According to DFT-r2SCAN, N on O's site next to N on O's site in MgO (space group Fm-3m) (charge +2, D2h symmetry, local vibrational mode: the 2nd highest of 2) (remark: its lab check passed, but had no case like this) has a harmonic isotopic shift on replacing both ¹⁴N atoms of the defect with ¹⁵N of -9.8 cm⁻¹.
At the DFT-r2SCAN level, Cd on In's site next to interstitial H in zinc-blende InP (space group F-43m) (charge 0, C3v symmetry, local vibrational mode: the 3rd highest of 3 found about its light atoms, mostly of atoms other than the defect's H, in a phonon gap) (remark: its lab check passed, but had no case like this) shows a deuterium isotopic shift Δν in the harmonic approximation (D substituted for the defect H) of -2.5 cm⁻¹ and a harmonic H/D frequency ratio with the defect's H replaced by D of 1.011.
According to DFT-r2SCAN, a substitutional N impurity at the O site next to the Sc vacancy in cubic Sc₂O₃ (space group Ia3̄, No. 206) (charge +4, C1 symmetry, local vibrational mode: the 5th highest of 5 found about its light atoms) (remark: its lab check passed, but had no case like this) has a change in harmonic vibrational frequency on ¹⁵N labelling of the ¹⁴N atom of the defect of -6.5 cm⁻¹.
At the DFT-r2SCAN level, a substitutional Si impurity at the Sb site next to the Sb vacancy in zincblende GaSb (charge 0, C1 symmetry, local vibrational mode: the 3rd highest of 3) shows a ²⁸Si→³⁰Si isotope shift of the harmonic frequency for the defect's Si atom of -8.1 cm⁻¹.
At the DFT-r2SCAN level, a substitutional Ti impurity at the Hf site next to H at an interstitial site in HfO₂ (space group Pca2₁, No. 29) (charge -2, C1 symmetry, local vibrational mode: the highest of 3) shows a deuterium isotopic shift Δν in the harmonic approximation (D substituted for the defect H) of -452.2 cm⁻¹ and a harmonic H/D frequency ratio with the defect's H replaced by D of 1.401.
At the DFT-r2SCAN level, a substitutional B impurity at the Ga site next to a substitutional Fe impurity at the Ga site in wurtzite GaN (space group P6₃mc, No. 186) (charge 0, C1 symmetry, local vibrational mode: the 3rd highest of 7) (remark: may lie within the host's longitudinal optical band) shows a Δω_harm (¹¹B→¹⁰B at defect B) of 13.8 cm⁻¹.
At the DFT-r2SCAN level, a substitutional S impurity at the O site next to the Zn vacancy in B4 ZnO (charge 0, Cs symmetry, local vibrational mode: the 2nd highest of 4 found about its light atoms, mostly of atoms other than the defect's S, in a phonon gap) (remark: its lab check passed, but had no case like this) shows an isotopic shift of the harmonic frequency on replacing the defect's ³²S with ³⁴S of -1.0 cm⁻¹ and a harmonic wavenumber shift Δν for ¹⁸O-for-¹⁶O substitution at one oxygen atom 1.75 Å from the defect's sulfur of -14.1 cm⁻¹.
According to DFT-r2SCAN, a substitutional Bi atom next to a substitutional C atom in diamond-cubic Ge (at the measured lattice, charge -1, C3v symmetry, local vibrational mode: the highest of 2, 2-fold degenerate) (remark: the structure may be metastable in r2SCAN; may depend on the cell's size and k-points) has a change in harmonic wavenumber when the defect's carbon-12 atom is replaced by carbon-13 of -21.3 cm⁻¹.
At the DFT-r2SCAN level, a substitutional Al impurity at the La site next to the O vacancy in A-La₂O₃ (charge -1, at a 4-fold site of O, C1 but nearly Cs symmetry, local vibrational mode: the 2nd highest of 2, mainly a stretch of O-Al) (remark: its lab check passed, but had no case like this; may lie within the host's longitudinal optical band) shows a harmonic wavenumber shift Δν for ¹⁸O-for-¹⁶O substitution at one oxygen atom 1.85 Å from the defect's aluminum of -13.5 cm⁻¹.
At the DFT-r2SCAN level, N at an interstitial site in zincblende GaAs (space group F4̄3m, No. 216) (charge -1, Cs symmetry, local vibrational mode: the highest of 3) shows a change in harmonic vibrational frequency on ¹⁵N labelling of the ¹⁴N atom of the defect of -24.8 cm⁻¹.
At the DFT-r2SCAN level, H at an interstitial site next to H at an interstitial site in rhombohedral LaAlO₃ (space group R3̄c, No. 167) (charge +2, Ci symmetry, local vibrational mode: the highest of 5, shared by the defect's H and H) shows a Δω_harm (H → D at both defect H atoms) of -934.6 cm⁻¹ and a ν(H)/ν(D) (harmonic, H → D at both defect H atoms) of 1.374.
According to DFT-r2SCAN, the Y vacancy next to H at an interstitial site in bixbyite Y₂O₃ (charge -2, C1 symmetry, local vibrational mode: the highest of 3 found about its light atoms, mainly a stretch of O-H) has a deuterium isotopic shift Δν in the harmonic approximation (D substituted for the defect H) of -972.6 cm⁻¹, a harmonic H/D frequency ratio with the defect's H replaced by D of 1.373 and a harmonic wavenumber shift Δν for ¹⁸O-for-¹⁶O substitution at one oxygen atom 0.97 Å from the defect's hydrogen of -11.8 cm⁻¹.
At the DFT-r2SCAN level, a substitutional Hf impurity at the Ge site next to a substitutional Si impurity at the Ge site in hexagonal GeO₂ (charge 0, C1 symmetry, local vibrational mode: the 6th highest of 9, in a phonon gap) (remark: its lab check passed, but had no case like this) shows a ²⁸Si→³⁰Si isotope shift of the harmonic frequency for the defect's Si atom of -7.4 cm⁻¹.
According to DFT-r2SCAN, a substitutional N impurity at the P site next to a substitutional Si impurity at the Ga site in cubic GaP (charge -1, Cs symmetry, local vibrational mode: the 8th highest of 8, in a phonon gap) (remark: its lab check passed, but had no case like this) has a ²⁸Si→³⁰Si isotope shift of the harmonic frequency for the defect's Si atom of -1.4 cm⁻¹.
According to DFT-r2SCAN, N on O's site next to interstitial H in alpha-SnO (space group P4/nmm) (charge 0, C1 but nearly Cs symmetry, local vibrational mode: the 2nd highest of 4, a bend or wag of H across its bond to N) has a deuterium isotopic shift Δν in the harmonic approximation (D substituted for the defect H) of -283.6 cm⁻¹, a harmonic H/D frequency ratio with the defect's H replaced by D of 1.387 and a change in harmonic vibrational frequency on ¹⁵N labelling of the ¹⁴N atom of the defect of -0.9 cm⁻¹.
At the DFT-r2SCAN level, a substitutional C impurity at the O site next to a substitutional Sc impurity at the Hf site in ordered Hf₀.₅Zr₀.₅O₂ (space group Pc, No. 7) (polar orthorhombic phase, Hf and Zr in alternate (001) planes, charge +2, at a 3-fold site of O, C1 symmetry, local vibrational mode: the 2nd highest of 2, mainly a stretch of O-C) (remark: its lab check passed, but had no case like this) shows a change in harmonic wavenumber when the defect's carbon-12 atom is replaced by carbon-13 of -21.9 cm⁻¹ and a harmonic wavenumber shift Δν for ¹⁸O-for-¹⁶O substitution at one oxygen atom 1.42 Å from the defect's carbon of -15.1 cm⁻¹.